Calculated properties

Compound	Space group	Functional	Enthalpy of formation [eV/atom]
MnFeN2	F-43m	DFT-r2SCAN	-0.3
trigonal MgScS2	P-3m1, No. 164	DFT-r2SCAN	-1.8